transition-state theory on r²SCAN+rVV10 run on amorphous SiO2 with 4.1 OH/nm², reaction O-[C6H12BO2]* + MoCl5 → O-MoCl4* + [C6H12BO2]Cl at a full inhibitor layer of pinacolborane (bound by HBpin + H* → BC6H12O2* + H2; 2.8 per nm²), less one molecule per cell,, surface cell area 1.45 nm², p = 10 Pa (remark: not checked against measurements; one patch of a glass that a learned potential made; the slab has a lower form; with estimated vibrations) finished: base-10 logarithm of the per-site net rate in s⁻¹ at 250 °C, assuming no competing reactions = -11.8, base-10 logarithm of the per-site net rate in s⁻¹ at 400 °C, assuming no competing reactions = -9.4, base-10 logarithm of the per-site net rate in s⁻¹ at 550 °C, assuming no competing reactions = -7.7